Computed values

According to B3LYP-D4/C-PCM, the fifth transition state in the aqueous cleavage of the Si-N bond of Si(NH2)F2-NHSiH3 (a cluster model of silicon nitride) by HO2⁻ (keeping its O-O bond) (3 further explicit waters, etchant at 1 mol/L, associative path; at this point: Si-N breaks) has a Si–N distance to the leaving group of 3.029 Å and an unsigned wavenumber of the imaginary mode of 47 1/cm.
At the B3LYP-D4/C-PCM level, the second transition state in the aqueous cleavage of the Si-N bond of Si(OH)3-NH2 (a cluster model of silicon nitride) by HF (6 further explicit waters, etchant at 1 mol/L, associative path; at this point: Si-N breaks and H transfer) shows a Si–N distance to the leaving group of 2.530 Å and an unsigned wavenumber of the imaginary mode of 44 1/cm.
According to B3LYP-D4/C-PCM, the fourth transition state in the aqueous cleavage of the Si-N bond of Si(NH2)3-NHSiF3 (a cluster model of silicon nitride) by HF with H3O⁺ (3 further explicit waters, etchant at 1 mol/L, its parts already together, associative path; at this point: 4 H transfers) has a Si–N distance to the leaving group of 1.826 Å and an unsigned wavenumber of the imaginary mode of 571 1/cm.
At the B3LYP-D4/C-PCM level, the fourth transition state in the aqueous cleavage of the Si-N bond of SiF3-NHSiH3 (a cluster model of silicon nitride) by HF2⁻ with NH4⁺ (3 further explicit waters, etchant at 1 mol/L, its parts already together, associative path; at this point: 2 H transfers) shows a Si–N distance to the leaving group of 1.978 Å and an unsigned wavenumber of the imaginary mode of 483 1/cm.
At the B3LYP-D4/C-PCM level, the third intermediate in the aqueous cleavage of the Si-N bond of Si(NHSiH3)(NH2)2-NHSiH3 (a cluster model of silicon nitride) by water (3 further explicit waters, in pure water, associative path; at this point: adduct) shows a Si–N distance to the leaving group of 1.747 Å and an angle between the newly formed bond and the leaving-group bond of 115 degrees.
At the B3LYP-D4/C-PCM level, the initial TS of water-driven Si–N bond breaking in Si(OH)$_{3}$–NHSiH$_{3}$ (silicon nitride cluster model) in aqueous solution (6 further explicit waters, in pure water, associative path; at this point: Si-O forms) shows a Si–N distance to the leaving group of 1.926 Å, an unsigned wavenumber of the imaginary mode of 152 1/cm, a Si···O distance for the bond being formed of 2.299 Å and an angle between the incoming and leaving groups at the reaction center of 171 degrees.
At the B3LYP-D4/C-PCM level, the fourth transition state in the aqueous cleavage of the Si-N bond of SiF3-N(SiH3)2 (a cluster model of silicon nitride) by HF (6 further explicit waters, etchant at 1 mol/L, associative path; at this point: H transfer) shows a Si–N distance to the leaving group of 2.025 Å and an unsigned wavenumber of the imaginary mode of 416 1/cm.
According to B3LYP-D4/C-PCM, TS4 of Si-N bond breaking in SiF$_{3}$-NHSi(CH$_{3}$)$_{3}$ (SiCN cluster model) by the HF$_{2}$⁻ anion in water (3 further explicit waters, etchant at 1 mol/L, associative path; at this point: Si-N breaks and H transfer) has a Si–N distance to the leaving group of 3.267 Å and an unsigned wavenumber of the imaginary mode of 50 1/cm.
According to B3LYP-D4/C-PCM, the first transition state in the aqueous cleavage of the Si-N bond of Si(OSiH3)3-NHSiH3 (a cluster model of silicon oxynitride) by HF with HCl (3 further explicit waters, etchant at 1 mol/L, its parts already together, associative path; at this point: Si-F forms and 2 H transfers) has a Si–N distance to the leaving group of 1.848 Å, an unsigned wavenumber of the imaginary mode of 204 1/cm, a Si···F distance for the bond being formed of 2.328 Å and an angle between the incoming and leaving groups at the reaction center of 177 degrees.
According to B3LYP-D4/C-PCM, the intermediate of Si-N bond cleavage by water with NH$_{3}$ as assisting agent in the SiCN cluster model Si(CH$_{3}$)$_{2}$(NH$_{2}$)-NHSiH$_{3}$, aqueous phase (3 further explicit waters, etchant at 1 mol/L, associative path; at this point: adduct) has a Si–N distance to the leaving group of 1.749 Å, a length of the new Si-O bond of 1.774 Å and an angle between the newly formed bond and the leaving-group bond of 95 degrees.
According to ωB97X-D3(BJ), the transition state for the gas-phase protolysis reaction SiH$_{3}$N(CH$_{3}$)$_{2}$ + CH$_{3}$C(O)OH → SiH$_{3}$OC(CH$_{3}$)(O) + HN(CH$_{3}$)$_{2}$ (singlet reaction channel) has an interatomic distance R(Si-N) of the cleaving bond of 1.82 Å, a Mayer bond order of the breaking Si–N bond of 0.84, an interatomic distance R(H-O) of the cleaving bond of 1.24 Å, a Mayer bond order of the breaking H–O bond of 0.55, an incipient Si–O bond distance of 2.40 Å and a Mayer's bond order for the nascent silicon-oxygen bond of 0.23.
At the B3LYP-D4/C-PCM level, the fourth transition state in the aqueous cleavage of the Si-N bond of Si(NH2)2(OH)-NHSiH3 (a cluster model of silicon nitride) by OH⁻ (6 further explicit waters, etchant at 1 mol/L, associative path; at this point: H transfer) shows a Si–N distance to the leaving group of 1.930 Å and an unsigned wavenumber of the imaginary mode of 984 1/cm.
At the B3LYP-D4/C-PCM level, TS2 for Si–N bond cleavage in Si(NH$_{2}$)$_{3}$–NH$_{2}$ (silicon nitride cluster model) by OH⁻ in water (4 further explicit waters, etchant at 1 mol/L, associative path; at this point: H transfer) shows a Si–N distance to the leaving group of 1.919 Å and an unsigned wavenumber of the imaginary mode of 981 1/cm.
At the B3LYP-D4/C-PCM level, the first transition state in the aqueous cleavage of the Si-N bond of SiF3-NHSiH3 (a cluster model of silicon nitride) by acid hydrolysis with H3O⁺ (2 further explicit waters, etchant at 1 mol/L, associative path; at this point: Si-O forms) shows a Si–N distance to the leaving group of 1.690 Å, an unsigned wavenumber of the imaginary mode of 32 1/cm, a Si···O distance for the bond being formed of 2.987 Å and an angle between the incoming and leaving groups at the reaction center of 70 degrees.
According to B3LYP-D4/C-PCM, the second transition state in the aqueous cleavage of the Si-N bond of Si(NH2)3-NH2 (a cluster model of silicon nitride) by HF2⁻ (4 further explicit waters, etchant at 1 mol/L, associative path; at this point: Si-N breaks) has a Si–N distance to the leaving group of 2.565 Å and an unsigned wavenumber of the imaginary mode of 98 1/cm.
At the B3LYP-D4/C-PCM level, TS1 for F⁻ cleaving the Si-N bond of Si(OH)$_{3}$-NHSiH$_{3}$, a Si3N4 cluster model, in water (6 further explicit waters, etchant at 1 mol/L, associative path; at this point: Si-F forms) shows a Si–N distance to the leaving group of 1.713 Å, an unsigned wavenumber of the imaginary mode of 136 1/cm, a Si···F distance for the bond being formed of 2.210 Å and an angle between the incoming and leaving groups at the reaction center of 79 degrees.